Calculated properties

According to PBE0-D3(BJ)//ωB97X-D3(BJ), gas-phase BH(OH)2 fragmentation yielding BH(OH) and OH (remark: not checked against measurements) has a bond dissociation energy at 0 K of 6.21 eV.
At the PBE0-D3(BJ) level, the gas-phase reaction SCl2 → SCl + Cl (remark: not checked against measurements) shows a bond dissociation enthalpy at 298 K of 255.7 kJ/mol and a reaction entropy at 298 K and 1 bar of 120 J/(mol K).
At the transition-state theory on ωB97M-V//PBE0-D3(BJ) with Lindemann falloff level, the gas-phase reaction Hdmap → CH3N(CH3)CH2CHCH2 + H2O (Hdmap: 1-dimethylamino-2-propanol) (remark: this method missed its lab check on main-group rates) shows a log10 of the rate constant in s⁻¹ (300 °C, in 100 Pa of N2) of -11.7.
At the r²SCAN level, the 39-degree asymmetric boundary where the (2 -1 2) face of one C11b MoSi2 grain meets the (3 -7 14) face of another (remark: a lower structure may exist) shows an excess volume per area of 0.42 Å, a shortest Si-Si distance of 2.27 Å, a shortest Si-Mo distance of 2.40 Å and a shortest Mo-Mo distance of 2.70 Å.
According to PBEsol, LaGeI (P-3m1, trigonal) (DFT-r2SCAN optimised crystal structure) (remark: without dispersion, so weakly bound layers or chains may lie too far apart) has a product ρλ of resistivity and mean free path (constant mean free path, along a) of 25.3 ×10⁻¹⁶ Ω m², a product ρλ of resistivity and mean free path (constant mean free path, along c) of 1420 ×10⁻¹⁶ Ω m² and a product ρλ of resistivity and mean free path (constant mean free path, from the conductivity's mean over directions) of 37.6 ×10⁻¹⁶ Ω m².
At the ωB97M-V//ωB97X-D3(BJ) level, gas-phase negative ion formation via e⁻ + SnCl(OH)3 → Sn(OH)3 + Cl⁻ (remark: not checked against measurements) shows a thermochemical threshold energy at 0 K of 0.15 eV.
At the rev-vdW-DF2//r²SCAN+rVV10 level, the reaction H(g) + Cl* → HCl(g) (abstraction by a radical) at a surface Si atom on Cl-passivated Si(001)-(2×1) (2.36 nm² simulation cell) (remark: r2SCAN+rVV10 missed its lab check on barriers) shows an activation barrier (from the adsorbed state) of 0.14 eV, a transition-state energy (relative to the separated reactants) of 0.07 eV, a reverse barrier (from the adsorbed products) of 0.76 eV and an overall barrier (largest rise from any state to a later one, desorption included) of 0.19 eV.
At the ωB97M-V/SMD//B3LYP-D4 level, Mo–O bond cleavage in MoO2(OH)-OMoO2OH (MoO3 cluster model) by HF2⁻ and NH4⁺ in aqueous solution (1 M pre-complexed etchant, +3 explicit H2O, new metal-ligand bond forms first) (remark: this method missed its lab check; the change with temperature is unreliable; the metal has fewer neighbors than in many solids, so may react far more easily than its film; the metal may hold too few waters; ωB97M-V's barriers on metals are below measured ones; forms with a further bridge, which can be much lower, were left out) shows a Gibbs energy barrier at 80 °C (largest rise from the reactants or any minimum reached first) of 30.0 kJ/mol and a log10 of the Eyring rate per bond in s⁻¹ (80 °C, 1 mol/L of preassociated etchant) of 8.4.
According to HSE06, a native nitrogen interstitial (N_i) in GaN (charge +2, spin 1/2, about C1 symmetry, nucleus: Ga with 4 N at 1.91 to 1.96 Å, 4.64 Å from the atom with the most spin) has a quadrupole coupling eQVzz/h of ⁶⁹Ga of -12.2 MHz, a field-gradient asymmetry η of 0.78, a net spin on the atom (in its Voronoi cell) of 0.002 electrons, a net s spin on the atom (in its PAW sphere) of 0.001 electrons and a net p spin on the atom (in its PAW sphere) of 0.002 electrons.
According to r²SCAN, gold on the zinc site (Au_Zn) in ZnO (remark: the spin is unsure) has a unpaired electrons (charge +1) of 0.0, a unpaired electrons (charge 0) of 1, a unpaired electrons (charge -1) of 0.0 and a local moment on the Au atom (charge 0, in its PAW sphere) of 0.32 μB.
According to RPBE on r²SCAN geometries, Ni on Pt's site at the coherent twin boundary on (111) in Pt (Fm-3m) (remark: not checked against measurements) has a segregation energy (on the site nearest the fault plane, negative if bound) of 0.038 eV and a segregation energy (on the lowest site near the fault, negative if bound) of -0.014 eV.
At the LAK ΔSCF on r²SCAN geometries level, an In atom (with a share of the trapped electrons; neighbours O at 2.07, 2.13, 2.27 and 2.34 Å; nearest metal In at 2.97 Å; 1.72 Å from the defect) at an O vacancy (charge 0; the missing O was bonded to 4 In; nearest metals In at 1.7 Å, In at 2.1 Å, In at 2.2 Å, In at 2.4 Å and Ga at 3.4 Å) in amorphous In-Ga-Zn oxide (In:Ga:Zn = 3:1:2) (remark: not checked against measurements; a learned potential made the glass; includes a lasting rearrangement of the glass) shows a core-level In 3d binding-energy shift (relative to its element's mean in the defect-free film) of -0.67 eV.
According to PBEsol ΔSCF on r²SCAN+rVV10 geometries, a surface Ir atom (bonded to 9 Ir, and to C of the adsorbate; 0.1 Å above the adsorbate-free surface's top heavy atom; one of 2 alike) beside the adsorbed product of the step CoCp(CO)2 → Co(C5H5)(CO)* + CO* on bare (111)-oriented iridium surface (at a coverage of 0.98/nm²) (remark: its lab check passed, but had no case like this; the product may have lower forms) has a core-level Ir 4f7/2 binding energy (from the Fermi level, calibrated to one measured line) of 60.43 eV and a core-level Ir 4f7/2 binding-energy shift (relative to the substrate's own line) of -0.37 eV.
According to r²SCAN+rVV10, wurtzite Al0.67Sc0.33N with La on 8.33% of the cation sites ((0001) film at +3% biaxial strain, one quasi-random Al28Sc16La4N48 cell) has a mean Born effective charge of Al (perpendicular to c) of 2.69 e, a mean Born effective charge of Al (along c) of 2.81 e, a mean Born effective charge of Sc (perpendicular to c) of 3.01 e, a mean Born effective charge of Sc (along c) of 3.43 e, a mean Born effective charge of La (perpendicular to c) of 3.79 e and a mean Born effective charge of La (along c) of 3.78 e.
At the LAK on r²SCAN geometries level, a Ga atom (bonded to 5 O; to 4 O without the defect; 3.53 Å from the defect) at interstitial H (charge -1; as H on metal; nearest metals Ga at 1.5 Å, Ga at 2.7 Å, Ga at 2.9 Å, Ga at 3.1 Å and Ga at 3.4 Å) in a-Ga2O3 (remark: such values missed their lab check; a learned potential made the glass; usually not the lowest form at this charge) shows a quadrupole coupling C_Q of ⁷¹Ga of -13.7 MHz.
According to CCSD(T)//ωB97X-D3(BJ), the gas-phase ion-pair formation e⁻ + HfCl(OEt) → Hf(OEt)⁺ + Cl⁻ + e⁻ (remark: not checked against measurements; the spin-orbit correction may lower a closed shell slightly too much; spin-contaminated) has a thermochemical threshold energy at 0 K of 7.77 eV.
According to PBE0-D3(BJ)//ωB97X-D3(BJ), gaseous GeBr3I (name: tribromoiodogermane) has a vertical ionization energy of 9.79 eV.
At the optB88-vdW//r²SCAN+rVV10 level, the reaction MoO2Cl2 → MoO2Cl* + Cl* at a full inhibitor layer of trimethoxy(propyl)silane (bound by Si(nPr)(OMe)3 → SiC5H13O2* + CH2O* + ½ H2; 2.0 per nm²) on W (110), bare (1.48 nm² periodic slab model) (remark: not checked against measurements; the inhibitors move aside, over an unknown barrier) shows a reaction energy (from the separated reactants to the adsorbed products) of -1.98 eV.
According to DD-r²SCAN, tungsten on the silicon site (W_Si) in 4H-SiC (P63mc, hexagonal) (quasi-cubic Si site, spin moment 1 μB in charge state +1 and 2 μB in charge state 0) (remark: such values missed their lab check) has an emission width at 0 K (electron capture at charge +1) of 0.38 eV and an emission width at 0 K (hole capture at charge 0) of 0.39 eV.
According to r²SCAN with HSE06 band edges, ruthenium on the aluminum site (Ru_Al) in ordered Ga0.125Al0.875N (Cm, monoclinic) (ordered compound, not a random alloy, Wyckoff site 4b, 4 × N at d_avg = 1.89 Å) (remark: less sure for a partly filled d or f shell; a charge may not be stable; an unsure finite-size correction; the host's gap may be too narrow) has a transition level above valence band (+3/+2) of 0.28 eV and a transition level below conduction band (+3/+2) of 4.95 eV.
At the ωB97M-V/SMD//B3LYP-D4 level, the aqueous cleavage of the Ga-P bond of Ga(OH)2(H2O)-PH2 (a cluster model of GaP) by HF (no further explicit waters, etchant at 1 mol/L, a path on which the metal first binds the new group) (remark: this method missed its lab check; includes the metal's uptake of water; the metal may hold too few waters) shows a Gibbs energy of the product complex relative to the separated reactants (25 °C) of -37.8 kJ/mol.
At the r²SCAN on r²SCAN+rVV10 geometries level, a Si atom (bonded to 2 H and 2 Cl) of gaseous dichlorosilane (SiH2Cl2) (free gas-phase molecule) shows a Bader charge of Si (ground state) of 2.77 e and a Bader charge of Si (with the core hole, counting its charge) of 2.06 e.
According to rev-vdW-DF2, Cl on S's site in free-standing monolayer MoS2 (2H) under 2% biaxial compression (remark: a lower bound, as the guest's own compounds aren't counted; not checked against measurements) has a formation energy when neutral (Mo-rich, with Cl from Cl2 gas) of -0.16 eV and a formation energy when neutral (S-rich, with Cl from Cl2 gas) of 1.16 eV.
According to ωB97M-V//ωB97X-D3(BJ), the gas-phase dissociative ionization e⁻ + NiCp(allyl) → Ni(allyl) + Cp⁺ + 2 e⁻ (remark: not checked against measurements) has a thermochemical threshold energy at 0 K of 12.06 eV.
At the ωB97M-V//ωB97X-D3(BJ) level, gaseous RhCl(NH2) (name: amidochlororhodium) (remark: a ground state's spin is unsure) shows an electronic energy of the quartet relative to the doublet of 0.04 eV.
According to ωB97M-V/SMD//B3LYP-D4 with no outer waters, the [Sn(OH)6]²⁻ anion in water (octahedral, spin multiplicity 1) has a HOMO energy of -9.989 eV, a LUMO energy (may be a diffuse state) of 0.610 eV, a continuum solvation energy of -931.0 kJ/mol and a dipole moment (about the center of mass) of 6.10 D.
At the r²SCAN level, an O atom (bonded to 2 Ga and 1 Zn; 3.64 Å from the defect) at an O vacancy (charge +2; the missing O was bonded to 1 In and 2 Zn; nearest metals Zn at 2.6 Å, Zn at 2.7 Å, In at 3.1 Å, Zn at 3.5 Å and Ga at 3.6 Å) in a-InGaZnO4 model prepared by cooling at 270 K/ps (remark: such values missed their lab check; a learned potential made the glass; includes a lasting rearrangement of the glass) shows a quadrupole coupling C_Q of ¹⁷O of 4.20 MHz and a field-gradient asymmetry η of 0.36.
At the HSE06 ΔSCF on r²SCAN geometries level, an In atom (with a share of the trapped electrons; neighbours O at 2.15, 2.31, 2.35 and 2.40 Å; nearest metal Zn at 2.76 Å; 4.5 Å from the defect) at interstitial H (charge -1; as a hydroxyl; nearest metals Zn at 2.4 Å, Zn at 2.6 Å, In at 2.7 Å, In at 2.7 Å and Zn at 2.8 Å) in a-InGaZnO (In:Ga:Zn = 2:1:3) (remark: not checked against measurements; a learned potential made the glass; it may ionize in a larger cell; metals trap two of the electrons, and in HSE06 such forms are almost never as stable as charge +1; includes a lasting rearrangement of the glass; without the cell's charged background, about 0.2 eV higher per unit of positive charge) shows a core-level In 3d binding-energy shift (relative to its element's mean in the defect-free film) of -0.71 eV.
According to BEEF-vdW on rescaled rev-vdW-DF2 geometries, N_Ta in the outermost atomic layer of Ta(110) (structural relaxation displaces nitrogen from the site) (remark: the same calculation in rev-vdW-DF2 missed its lab check on pure metals) has a substitution energy (N taken from gaseous NH3 minus 3/2 H2, Ta returned to solid Ta) of -0.52 eV and a segregation energy (from the like site 4.6 Å deep, negative if this site is favored) of -1.53 eV.
At the one-shot HSE06 on r²SCAN+rVV10 orbitals and geometries level, a free-standing (101) film of 6 cation layers cut from rutile (P42/mnm) GeO2 (2×1 cell, with 2 H2O taken up on each face per 46 Å² cell) (remark: this method missed its lab check; sensitive to the arrangement of H; the k-mesh can miss a band edge) shows an ionisation energy (from the bulk band edge, mean of both faces) of 8.18 eV.
According to HSE06 on r²SCAN geometries, an O atom (bonded to 4 In at 2.14 to 2.22 Å) in a-InGaZnO (In:Ga:Zn = 10:1:1) (undefected host, quenched structure no. 3) (remark: such values missed their lab check; a learned potential made the glass; the sign means little, as η is near 1) has a quadrupole coupling C_Q of ¹⁷O of -1.74 MHz.
According to scalar-relativistic MP2, an isolated neutral P–Ga atom pair (lowest potential curve found, separated-atom asymptote set to zero) (remark: not checked against measurements) has an interaction energy (0.5 Å apart) of 913.5 eV, an interaction energy (0.6 Å apart) of 517.6 eV, an interaction energy (0.7 Å apart) of 289.9 eV, an interaction energy (0.8 Å apart) of 168.9 eV, an interaction energy (0.9 Å apart) of 103.3 eV and an interaction energy (1 Å apart) of 65.64 eV.